Computed values

- NiSi (nickel monosilicide) in Pmmn, iron-on-nickel substitution, 1-in-16 replacement: HSE06 substitution energy 1.24 eV